YScGa2O6 (P21/c) by HSE06 => calculated lowest direct band-gap energy E$_{dir}$ 3.974 eV
HgMn$_5$Se$_2$Te$_4$ (P3m1, No. 156) by HSE06 => max. atomic spin moment m$_s$ 4.544 Bohr magnetons
BeCd3S3Se (R3m) by PBEsol => calculated energy band gap 0.8 eV
ordered Sn$_{0.125}$Si$_{0.875}$ (P-43m, No. 215), biaxially strained by -1% in the (001) plane by HSE06 => calculated lowest direct band-gap energy E$_{dir}$ 0.702 eV
lead iron titanium oxide PbFe$_2$TiO$_6$ (R3, No. 146) by PBE => calculated lowest direct band-gap energy E$_{dir}$ 0.928 eV
gallium aluminum nitride Ga$_5$AlN$_6$ (P3m1, No. 156) by PBE (remark: without LO-TO splitting) => highest phonon wavenumber at q = 0 (without LO–TO splitting) 756 1/cm
Al$_3$B$_3$N$_5$P (P3m1, No. 156) by PBE+D3(BJ) => a 2.977 Å, cell length c 18.57 Å, volumetric mass density 2.498 g cm⁻³, mean nearest-neighbor separation 1.726 Å, minimum first-shell distance around N 1.719 Å, longest N–X distance (X = first-shell neighbor) 1.719 Å
H8NbSb (C2/m, #12) by r2SCAN => N(E) within ~0.2 eV of E$_F$ 0.192 states/eV per atom